Simulation summary

At the LDA level, Cu3Au-type TiPt3 shows a DOS near E_F (about ±0.2 eV) of 0.436 states/eV per atom and a ⟨v_F⟩ of 2.600 10⁵ m/s.